1. Al3B2P3Sb2 (space group R3m), at 4 GPa: PBE density of states within about 0.2 eV of the Fermi level 0.121 states/eV per atom
2. Sn2AuPd5 (space group Amm2): WC density of states within about 0.2 eV of the Fermi level 0.373 states/eV per atom